Na5Zr2F13 [C2/m] / r2SCAN0 / ΔE<sub>f</sub> -3.7 eV atom⁻¹
Li<sub>6</sub>ZnGe<sub>2</sub> [P3m1, trigonal] / r2SCAN / ρ<sub>calc</sub> 3.17 g/cm³ / energy relative to competing phases 16 meV per atom / cohesive energy 2.44 eV atom⁻¹ / DOS(E<sub>F</sub>) 0.17 per eV per atom
Ni<sub>4</sub>FeO<sub>5</sub> [C2/m, monoclinic] / r2SCAN+U / ΔE<sub>f</sub> -1.3 eV atom⁻¹
K<sub>3</sub>Pt<sub>5</sub>Ge [Imma, orthorhombic] / r2SCAN / ΔE<sub>f</sub> -0.3 eV atom⁻¹